Computed values

Cu2SBr(100) slab (I-42d, no. 122)
functional: r²SCAN+rVV10
vacuum work function: 6.04 eV